DFT results

r²SCAN + spin-orbit coupling gives sodium gold oxide (NaAuO2) (Cmcm, No. 63) an a-axis electrical conductivity per relaxation time σ/τ of the undoped material at 900 K of 0.00041 ×10¹⁸ per Ω m s, an intrinsic electrical conductivity in the b direction divided by the relaxation time at 900 K of 0.00091 ×10¹⁸ per Ω m s and a σ_c/τ (undoped, 900 K) of 0.0022 ×10¹⁸ per Ω m s.
HSE06 + spin-orbit coupling predicts that InSbS (C2/m, No. 12) has a σ/τ (undoped, best-conducting axis, 900 K) of 0.0017 ×10¹⁸ per Ω m s, a σ/τ (no doping, second principal direction, T = 900 K) of 0.0015 ×10¹⁸ per Ω m s and a σ/τ (no doping, third principal direction, T = 900 K) of 0.0015 ×10¹⁸ per Ω m s.